Simulation summary

At the HSE06 hybrid DFT level, tetragonal Hf0.5Zr0.5O2:Y,W (P42/nmc, 6.25% Y and 3.12% W relative to all cations) (fully relaxed, single Zr15Hf14Y2WO64 SQS) (remark: not checked against measurements) shows a mean optical dielectric constant of 4.57.
At the r2SCAN meta-GGA level, polar orthorhombic (Pca21) ZrO2 with Ga on 3.12% of the cation sites and V on 3.12% of the cation sites (stress-free, one quasi-random Zr30GaVO64 cell) (remark: not checked against measurements) shows a mean optical dielectric constant of 5.09.
According to DFT-LDA, Hf0.5Zr0.5O2 (polar orthorhombic, No. 29) doped with Al on 3.12% of cation sites and H on 1.56% of anion sites (fully relaxed, single Zr16Hf15AlO63H SQS) (remark: not checked against measurements) has a mean optical dielectric constant of 5.31.
According to r2SCAN meta-GGA, Hf0.5Zr0.5O2 in the monoclinic P21/c phase with cation-site fractions of 6.25% Gd and 3.12% Ti and a compensating O-site vacancy fraction of 1.56% (fully relaxed, single Zr15Hf14Gd2TiO63 SQS) (remark: not checked against measurements) has a mean optical dielectric constant of 4.68.
At the DFT-LDA level, La- and V-codoped o-HfO2 (Pca2₁), La at 6.25% and V at 6.25% of the cation sublattice (fully relaxed, single Hf28La2V2O64 SQS) (remark: not checked against measurements) shows a mean optical dielectric constant of 5.43.
According to DFT (PBEsol), polar orthorhombic (Pca21) ZrO2 with Al on 6.25% of the cation sites and H on 3.12% of the anion sites (stress-free, one quasi-random Zr30Al2O62H2 cell) (remark: not checked against measurements) has a mean optical dielectric constant of 5.45.
According to DFT-LDA, monoclinic P21/c HfO2 with 12.5% cation-site Ho doping and 3.12% of O sites vacant for charge compensation (fully relaxed, single Hf28Ho4O62 SQS) (remark: not checked against measurements) has a mean optical dielectric constant of 4.85.
At the r2SCAN meta-GGA level, ZrO2 (polar orthorhombic, No. 29) doped with Sc on 3.12% of cation sites and H on 1.56% of anion sites (fully relaxed, single Zr31ScO63H SQS) (remark: not checked against measurements) shows a mean optical dielectric constant of 5.04.
At the r2SCAN meta-GGA level, HfO2 in the polar orthorhombic Pca2_1 structure with Se substituted on 3.12% of the anion sites (fully relaxed Hf32O62Se2 supercell) (remark: not checked against measurements) shows a mean optical dielectric constant of 4.99.
According to r2SCAN+rVV10, monoclinic Hf0.5Zr0.5O2, space group P21/c, with Ga on 6.25% and P on 6.25% of cation sites (fully relaxed, single Hf14Zr14Ga2P2O64 SQS) (remark: not checked against measurements) has a mean optical dielectric constant of 4.54.
At the HSE06 hybrid DFT level, Al-doped ferroelectric ZrO2 (Pca21, 12.5% cation substitution, 3.12% of O sites vacant for charge compensation) with dopants filling adjacent (001) cation planes one after another (fully relaxed Zr28Al4O62 supercell) (remark: not checked against measurements; the polar phase is strongly distorted) shows a mean optical dielectric constant of 4.44.
At the r2SCAN+rVV10 level, polar orthorhombic (Pca21) ZrO2 with La on 3.12% of the cation sites and H on 1.56% of the anion sites (stress-free, one quasi-random Zr31LaO63H cell) (remark: not checked against measurements) shows a mean optical dielectric constant of 5.06.
According to HSE06 hybrid DFT, ZrO2 (polar orthorhombic Pca2₁) doped with Eu on 12.5% of the cation sublattice and charge-balanced by vacancies on 3.12% of O sites (fully relaxed, single Zr28Eu4O62 SQS) (remark: not checked against measurements; a more distorted form of the stress-free polar phase is lower) has a mean optical dielectric constant of 4.53.
At the r2SCAN+rVV10 level, monoclinic (P21/c) HfO2 with Si on 3.12% of the cation sites and Ce on 3.12% of the cation sites (stress-free, one quasi-random Hf30SiCeO64 cell) (remark: not checked against measurements) shows a mean optical dielectric constant of 4.59.
At the HSE06 hybrid DFT level, tetragonal (P42/nmc) HfO2 with Y on 6.25% of the cation sites, Ce on 3.12% of the cation sites and compensating vacancies on 1.56% of the O sites (stress-free, one quasi-random Hf29Y2CeO63 cell) (remark: not checked against measurements; the tetragonal cell is distorted, and is tetragonal only on average) shows a mean optical dielectric constant of 4.42.
At the HSE06 hybrid DFT level, monoclinic (P21/c) HfO2 with Gd on 12.5% of the cation sites and F on 6.25% of the anion sites (stress-free, one quasi-random Hf28Gd4O60F4 cell) (remark: not checked against measurements) shows a mean optical dielectric constant of 4.11.
According to DFT (PBEsol), tetragonal (P42/nmc) Hf0.5Zr0.5O2 with K on 6.25% of the cation sites and compensating vacancies on 4.69% of the O sites (stress-free, one quasi-random Hf15Zr15K2O61 cell) (remark: not checked against measurements; the tetragonal cell is distorted, and is tetragonal only on average) has a mean optical dielectric constant of 5.14.
At the HSE06 hybrid DFT level, tetragonal (P42/nmc) ZrO2 with Al on 3.12% of the cation sites and V on 3.12% of the cation sites (stress-free, one quasi-random Zr30AlVO64 cell) (remark: not checked against measurements) shows a mean optical dielectric constant of 4.72.
According to HSE06 hybrid DFT, monoclinic (P21/c) Hf0.5Zr0.5O2 with Li on 6.25% of the cation sites and compensating vacancies on 4.69% of the O sites (stress-free, one quasi-random Hf15Zr15Li2O61 cell) (remark: not checked against measurements) has a mean optical dielectric constant of 4.22.
According to r2SCAN meta-GGA, polar orthorhombic (Pca21) Hf0.5Zr0.5O2 with Al on 6.25% of the cation sites and P on 6.25% of the cation sites (stress-free, one quasi-random Hf14Zr14Al2P2O64 cell) (remark: not checked against measurements) has a mean optical dielectric constant of 4.62.
At the DFT (PBEsol) level, polar orthorhombic (Pca21) Hf0.5Zr0.5O2 with Al on 6.25% of the cation sites, Ti on 3.12% of the cation sites and compensating vacancies on 1.56% of the O sites (stress-free, one quasi-random Zr15Hf14Al2TiO63 cell) (remark: not checked against measurements) shows a mean optical dielectric constant of 5.27.
According to DFT-LDA, P42/nmc tetragonal Hf0.5Zr0.5O2, Zn on 3.12% of cation sites, compensating O vacancies on 1.56% of O sites (lattice-matched to the polar phase's (111) plane under +2% biaxial strain, own minimum-energy orientation, cation disorder from a single Zr16Hf15ZnO63 SQS) (remark: not checked against measurements; the tetragonal cell is distorted, and is tetragonal only on average) has a mean optical dielectric constant of 5.28.
According to HSE06 hybrid DFT, polar orthorhombic (Pca21) Hf0.5Zr0.5O2 with Ca on 3.12% of the cation sites and Ta on 6.25% of the cation sites (stress-free, one quasi-random Zr15Hf14Ta2CaO64 cell) (remark: not checked against measurements) has a mean optical dielectric constant of 4.57.
According to HSE06 hybrid DFT, oxygen-deficient, lanthanum-doped HfO2 in the tetragonal P42/nmc structure (compensating vacancies on 3.12% of O sites, dopants on 12.5% of cation sites and filling one by one the adjacent cation layers stacked along b of the polar cell) (fully relaxed Hf28La4O62 supercell) (remark: not checked against measurements; the tetragonal cell is distorted, and is tetragonal only on average) has a mean optical dielectric constant of 4.39.
According to DFT (PBEsol), monoclinic (P21/c) Hf0.5Zr0.5O2 with Y on 6.25% of the cation sites and Cl on 3.12% of the anion sites (stress-free, one quasi-random Hf15Zr15Y2O62Cl2 cell) (remark: not checked against measurements) has a mean optical dielectric constant of 5.17.
According to r2SCAN+rVV10, monoclinic (P21/c) HfO2 with S on 3.12% of the anion sites (fully relaxed Hf32O62S2 supercell) (remark: not checked against measurements) has a mean optical dielectric constant of 4.81.
At the DFT (PBEsol) level, La,Sc-codoped t-ZrO2 (P42/nmc) with 3.12% La and 3.12% Sc on the cation sublattice and 1.56% of O sites vacant for charge compensation (fully relaxed, single Zr30LaScO63 SQS) (remark: not checked against measurements) shows a mean optical dielectric constant of 5.52.
According to HSE06 hybrid DFT, monoclinic (P21/c) Hf0.5Zr0.5O2 with Se on 6.25% of the anion sites (stress-free, one quasi-random Hf16Zr16O60Se4 cell) (remark: not checked against measurements) has a mean optical dielectric constant of 5.00.
According to DFT (PBEsol), polar orthorhombic (Pca21) Hf0.25Zr0.75O2 with Ga on 12.5% of the cation sites and compensating vacancies on 3.12% of the O sites (stress-free, one quasi-random Zr21Hf7Ga4O62 cell) (remark: not checked against measurements; the polar phase is strongly distorted) has a mean optical dielectric constant of 5.23.
According to r2SCAN+rVV10, P42/nmc HfO2 with S replacing 1.56% of the anions (fully relaxed Hf32O63S supercell) (remark: not checked against measurements; the tetragonal cell is distorted, and is tetragonal only on average; the cell is held, and may deform if free) has a mean optical dielectric constant of 4.76.
According to HSE06 hybrid DFT, tetragonal ZrO2:Sr,W (P42/nmc, 6.25% Sr and 6.25% W relative to all cations) (fully relaxed, single Zr28Sr2W2O64 SQS) (remark: not checked against measurements; the tetragonal cell is distorted, and is tetragonal only on average) has a mean optical dielectric constant of 4.64.
At the r2SCAN+rVV10 level, Ge- and Ce-codoped o-ZrO2 (Pca2₁), Ge at 6.25% and Ce at 6.25% of the cation sublattice (fully relaxed, single Zr28Ge2Ce2O64 SQS) (remark: not checked against measurements) shows a mean optical dielectric constant of 5.12.